| Compound | Symmetry | Method | Cell volume per atom [Å³ per atom] |
|---|---|---|---|
| Cu3 O4 Si1 | P4/n | r2SCAN+U+rVV10 | 11.9 |